{"formula": "Fe₄NiP", "sg": "Cmmm", "xc": "r2SCAN", "formation enthalpy [eV atom⁻¹]": -0.10}